Calculations on gaseous PS (name: phosphorus monosulfide) with ωB97X-D3(BJ) yield a zero-point energy E_ZP of 0.050 eV and a harmonic vibrational frequency of 809 cm^-1.
Calculations on gaseous GaMe3(PH3)⁻ (doublet, anion of: trimethyl(phosphine)gallium) with ωB97X-D3(BJ) (remark: the ion is at best metastable) yield a zero-point energy E_ZP of 3.483 eV.
Calculations on gaseous InMe2(acac) (name: (acetylacetonato)dimethylindium) with ωB97X-D3(BJ) yield a zero-point energy E_ZP of 5.020 eV.
Calculations on gaseous Co(SiH3)(CO)3⁺ (doublet, cation of: tricarbonyl(silyl)cobalt) with ωB97X-D3(BJ) yield a zero-point energy E_ZP of 1.373 eV.
With ωB97X-D3(BJ), we obtain for gaseous IrCp(cod) (name: (1,5-cyclooctadiene)(cyclopentadienyl)iridium) a zero-point energy E_ZP of 7.361 eV.
With ωB97X-D3(BJ), we obtain for gaseous Ta(NtBu)(NEtMe) (name: (tert-butylimido)(ethylmethylamido)tantalum) a zero-point energy E_ZP of 6.476 eV.
Calculations on gaseous Hf(OMe)4(CO)⁺ (doublet, cation of: carbonyltetramethoxohafnium) with ωB97X-D3(BJ) yield a zero-point energy E_ZP of 4.673 eV.
Calculations on gaseous PGMEA⁻ (doublet, in loosely held pieces, anion of: 1-methoxy-2-propyl acetate) with ωB97X-D3(BJ) (remark: the ion is at best metastable) yield a zero-point energy E_ZP of 4.688 eV.
Calculations on gaseous TaBr4 (name: tantalum tetrabromide) with ωB97X-D3(BJ) yield a zero-point energy E_ZP of 0.090 eV, a min. harmonic vib. freq. of 45 cm^-1 and a largest harmonic wavenumber of 300 cm^-1.
Calculations on gaseous MnCl(CO)2⁺ (sextet, cation of: dicarbonylchloromanganese) with ωB97X-D3(BJ) yield a zero-point energy E_ZP of 0.416 eV, a min. harmonic vib. freq. of 30 cm^-1 and a largest harmonic wavenumber of 2355 cm^-1.
Calculations on gaseous Ru(Me-amd)2(CO)2⁺ (doublet, cation of: dicarbonylbis(N,N'-dimethylacetamidinato)ruthenium) with ωB97X-D3(BJ) yield a zero-point energy E_ZP of 7.677 eV.
Calculations on gaseous Hf(tBu)Cl3⁺ (doublet, cation of: (tert-butyl)trichlorohafnium) with ωB97X-D3(BJ) yield a zero-point energy E_ZP of 3.349 eV.
With ωB97X-D3(BJ), we obtain for gaseous SiH(NEt2) (name: (diethylamido)hydridosilicon) a zero-point energy E_ZP of 4.042 eV.
Calculations on gaseous TiHF2⁻ (triplet, anion of: difluorohydridotitanium) with ωB97X-D3(BJ) yield a zero-point energy E_ZP of 0.202 eV.
With ωB97X-D3(BJ), we obtain for gaseous MoCl3(OtBu)⁺ (doublet, cation of: (tert-butoxo)trichloromolybdenum) a zero-point energy E_ZP of 3.550 eV.
Calculations on gaseous IrCl(CO)2 (name: dicarbonylchloroiridium) with ωB97X-D3(BJ) yield a zero-point energy E_ZP of 0.507 eV, a min. harmonic vib. freq. of 13 cm^-1 and a largest harmonic wavenumber of 2192 cm^-1.
With ωB97X-D3(BJ), we obtain for gaseous SiH(NsBu2)⁺ (doublet, cation of: (di-sec-butylamido)hydridosilicon) a zero-point energy E_ZP of 7.117 eV.
With ωB97X-D3(BJ), we obtain for gaseous Cr(PF3)2⁻ (sextet, anion of: bis(trifluorophosphine)chromium) a zero-point energy E_ZP of 0.519 eV.
Calculations on gaseous TaCl5(SMe2)⁻ (doublet, anion of: pentachloro(dimethyl sulfide)tantalum) with ωB97X-D3(BJ) yield a zero-point energy E_ZP of 2.295 eV.
Calculations on gaseous Sn(tBu)(NMe2)⁺ (doublet, cation of: (tert-butyl)(dimethylamido)tin) with ωB97X-D3(BJ) yield a zero-point energy E_ZP of 5.514 eV.
With ωB97X-D3(BJ), we obtain for gaseous ZrCl4(OH2)⁻ (doublet, anion of: aquatetrachlorozirconium) a zero-point energy E_ZP of 0.806 eV, a min. harmonic vib. freq. of 34 cm^-1 and a largest harmonic wavenumber of 3794 cm^-1.
With ωB97X-D3(BJ), we obtain for gaseous AlHI⁻ (singlet, anion of: hydridoiodoaluminium) a zero-point energy E_ZP of 0.145 eV.
Calculations on gaseous CH2Cl2⁻ (doublet, in loosely held pieces, anion of: dichloromethane) with ωB97X-D3(BJ) yield a zero-point energy E_ZP of 0.641 eV, a min. harmonic vib. freq. of 57 cm^-1 and a largest harmonic wavenumber of 3290 cm^-1.
Calculations on gaseous RuH2⁻ (quartet, anion of: ruthenium dihydride) with ωB97X-D3(BJ) yield a zero-point energy E_ZP of 0.194 eV.